[WC] Al₂TiBa₃O₉ [P-3m1, #164]: theoretical VBM–CBM gap = 0.00 eV
[HSEsol] Ca2RhN2 [I4/mmm], (001) surface, 12.2 Å film: theoretical VBM–CBM gap = 0.00 eV
[r²SCAN+SOC] CdF2 [P42/mnm], (110) surface, 18.1 Å film: theoretical VBM–CBM gap = 3.03 eV; vs experiment: bulk CdF2 (cubic fluorite, Fm-3m): band gap 8.0 eV
[EV93] (010) La₆Te₃SeS₂ surface [C2/m, #12], film 19.3 angstroms in thickness: theoretical VBM–CBM gap = 0.00 eV
[HSE06 hybrid DFT] BaPt4Al4, (101) film, about 8 Å thick (on the ordered crystal's own axes), with Ga for the outermost Al: theoretical VBM–CBM gap = 0.00 eV
[GGA-PBEsol] (010) molybdenum diarsenide surface [Cmc2₁, #36], film 11.7 angstroms in thickness: theoretical VBM–CBM gap = 0.00 eV; vs experiment: bulk MoAs2 (C2/m): band gap 0 eV (a metal, no gap)
[GGA-PBEsol] Ti₂Zr₃Mg [P4/mmm, #123]: theoretical VBM–CBM gap = 0.00 eV
[DFT-LDA] (10-11) Sn₃Ni₂ surface [R-3c, #167], film 10.5 angstroms in thickness: theoretical VBM–CBM gap = 0.00 eV
[GGA-PBEsol] (10-10) InAgPd₂Sc₄ surface [R-3m, #166], film 5.5 angstroms in thickness: theoretical VBM–CBM gap = 0.00 eV
[HSE06 hybrid DFT] (110) ordered Rb₀.₅K₀.₅Cl surface [Fm-3m, #225], film 10.8 angstroms in thickness: theoretical VBM–CBM gap = 5.41 eV
[HSE06 hybrid DFT] Ta3W4Cr [P4/mmm], (110) surface, 11.1 Å film: theoretical VBM–CBM gap = 0.00 eV
[HSE06 hybrid DFT] Ni7Al3 [C2/m]: theoretical VBM–CBM gap = 0.00 eV
[GW (G₀W₀@PBEsol)] (001) TaBa₂Li₃N₄ surface [C2/c, #15], film 4.8 angstroms in thickness: theoretical VBM–CBM gap = 2.43 eV
[HSE06 hybrid DFT] (100) W₂Ti₂CN surface [I-4m2, #119], film 6.3 angstroms in thickness: theoretical VBM–CBM gap = 0.00 eV
[HISS] Sn₂AgPdLa [P4/nmm, #129]: theoretical VBM–CBM gap = 0.00 eV
[HSE06 hybrid DFT] SrNbO3 [R-3c], (11-20) surface, 8.5 Å film: theoretical VBM–CBM gap = 0.00 eV